DFT results

PBEsol run on ScIrRhGa (space group F4̄3m) finished: V/N = 14.7 Å^3/atom
BEEF-vdW run on NbMo₄Si (space group Amm2), ε_[001] = -1%, uniaxial finished: V/N = 15.6 Å^3/atom